DFT results

Crystal  Space group  Functional  Remark  Energy relative to the composition-weighted average of Ta2NbVO10 and Sb2NbVO10 in their Pm forms [meV/atom]
monoclinic Nb1 O10 Sb1 Ta1 V1  Pm, monoclinic  DFT (PBE)  doubtful: the cell and its end members may not have kept one structure  0.979